Formula & Theory & Remark & Reaction energy (each species adsorbed separately) [eV] \\
\hline
Ru(CO)4* + O* → Ru(CO)3* + CO2* step on the (0001) surface of Ru & optB88-vdW//rev-vdW-DF2 & this method puts whole depositions too far uphill & 0.87 \\